First-principles data

Pb₂Ag₅O₆ (No. 162), In dopant on an Ag site (In_Ag) (3-fold site), 1 in 10 | DFT-r2SCAN | substitution energy: -1.52 eV
PbGa₄Si (No. 160), Cd dopant on a Pb site (Cd_Pb), 1 in 4 | AM05 (remark: doubtful: it includes the strain energy of another functional's geometry) | substitution energy: -0.12 eV
Al₄InP₃As₂ (No. 44), Zn dopant on an Al site (Zn_Al) (site 3 of 4), 1 in 12 | PET-OMAD-S+D3(BJ) (machine-learned potential) | substitution energy: 1.14 eV
K₃ClI₂ (No. 164), Te dopant on an I site (Te_I), 1 in 8 | DFT (LDA) (remark: doubtful: it includes the strain energy of another functional's geometry) | substitution energy: 3.07 eV
HfMnO₃ (No. 161), In dopant on a Mn site (In_Mn), 1 in 8 | r2SCAN+rVV10 (remark: doubtful: it includes the strain energy of another functional's geometry) | substitution energy: 2.55 eV
SnSiO₄ (No. 3), vanadium dopant on a Sn site (site 2 of 2), 1 in 6 | DFT-PBE (remark: doubtful) | substitution energy: -2.84 eV
WZrCO (No. 160), Hf dopant on a Zr site (Hf_Zr), 1 in 7 | DFT-PBEsol | substitution energy: -0.09 eV
SiGe (No. 8), Sb dopant on a Ge site (Sb_Ge) (site 2 of 7), 1 in 21 | DFT (LDA) (remark: doubtful: it includes the strain energy of another functional's geometry) | substitution energy: 1.07 eV
Hf₃C₂N (No. 139), Nb dopant on a Hf site (Nb_Hf) (next to 2 C and 4 N), 1 in 15 | MACE-MPA-0 (machine-learned potential) | substitution energy: 1.64 eV
NaK₂Cl₃ (No. 164), O dopant on a Cl site (O_Cl) (next to 6 K), 1 in 12 | DFT-PBEsol | substitution energy: 3.09 eV
NaAgBr₂ (No. 166), S dopant on a Br site (S_Br), 1 in 14 | DFT-PBEsol | substitution energy: 1.92 eV
Zn₂MgO₃ (No. 146), Al dopant on a Zn site (Al_Zn) (site 2 of 2), 1 in 8 | DFT-PBE (remark: doubtful: it includes the strain energy of another functional's geometry) | substitution energy: -2.15 eV
alpha-Sn (No. 227), substitutional Si dopant (Si_Sn), 1 in 32 | DFT-r2SCAN | substitution energy: 0.47 eV
fluorite-type NiSi₂, Fe dopant on a Ni site (Fe_Ni), 1 in 8 | DFT-PBEsol | substitution energy: -0.79 eV
ZrHf₅ (No. 187), Ta dopant on a Hf site (Ta_Hf) (site 2 of 3), 1 in 20 | DFT-PBEsol | substitution energy: 0.64 eV
Al₃Ga₂Sb₅ (No. 5), Sn dopant on a Ga site (Sn_Ga), 1 in 6 | PW91 (remark: doubtful: it includes the strain energy of another functional's geometry) | substitution energy: 0.80 eV
Ga₂In₂SSe₃ (No. 156), Pb dopant on a Ga site (Pb_Ga) (next to 1 In and 3 Se), under +1% of biaxial strain in the (0001) plane (on the ordered crystal's own axes), 1 in 8 | r2SCAN+rVV10 | substitution energy: 1.46 eV
SnSi₄Ge₅ (No. 8), B dopant on a Si site (B_Si) (site 4 of 4), 1 in 12 | DFT-PBEsol | substitution energy: 0.90 eV
3C-SiC, B dopant on a C site (B_C), 1 in 27 | DFT-PBEsol | substitution energy: 2.26 eV
Ta2WMoP4 (Amm2), Te substituting for P (next to 1 Mo, 4 Ta and 1 W), 1 in 12 | DFT-r2SCAN | substitution energy: 3.21 eV
MoTaS₄ (No. 59), As dopant on a S site (As_S) (next to 1 Mo and 2 Ta), 1 in 16 | r2SCAN+D3(BJ) | substitution energy: 2.51 eV
SnSi₅ (No. 10), Bi dopant on a Sn site (Bi_Sn), 1 in 4 | DFT-PBE | substitution energy: 0.92 eV
Al₂YLaO₆ (No. 155), Zr dopant on an Y site (Zr_Y), 1 in 4 | PET-OMat-S (machine-learned potential) | substitution energy: 2.41 eV
GaInCu₂O₄ (No. 164), Mg dopant on a Ga site (Mg_Ga), 1 in 4 | SevenNet-0 (machine-learned potential) | substitution energy: -1.60 eV